DFT results

## HfO2 [P42/nmc], interstitial Mo
HSE06 results
remark: a lower state may be missing; this method missed its lab check on levels
zero-phonon line for electron capture in charge state +3: 3.47 eV
relaxation energy E_rel (electron capture, initial charge +3): 1.03 eV
mean phonon energy ħω for electron capture at q = +3: 61 meV
Huang–Rhys factor (lower bound) for electron capture in the +3 charge state: 16.9
classical NMP barrier (e⁻ capture, initial charge state +3): 1.46 eV
vertical emission energy for radiative electron capture by the +3 state: 2.45 eV